Within LAK on r2SCAN geometries, a Ga atom (neighbours O at 1.84, 1.85 and 1.89 Å; nearest metal Zn at 2.93 Å; 1.84 Å from the defect) with the most spin in its sphere at an O vacancy (charge +1; the missing O was bonded to 1 Ga and 2 Zn; nearest metals Ga at 1.8 Å, Zn at 2.0 Å, Zn at 2.7 Å, Zn at 2.8 Å and Zn at 2.8 Å) in amorphous Ga-Zn-O with Ga:Zn = 1:5 (remark: not checked against measurements; a learned potential made the glass; the isotropic part lacks core polarization; this form is never the stable one in HSE06) is found to have a ⁶⁹Ga Fermi-contact hyperfine constant of 1892 MHz, a principal ⁶⁹Ga hyperfine coupling constant of smallest magnitude of 1822 MHz, an intermediate-magnitude ⁶⁹Ga A-tensor principal component of 1824 MHz and a largest-magnitude ⁶⁹Ga A-tensor principal component of 2031 MHz.